[r2SCAN's bands fitted to HSE06's (with spin-orbit coupling)] AgIn2SbTe2 (space group I-4m2), temperature: 300, bands: hse06, doping: 20: HSE06+SOC band gap of the bands used (negative for band overlap) = 0.28 eV